First-principles data

XeC2O4F2 [C2/m]
functional: rVV10
formation enthalpy: -1.2 eV per atom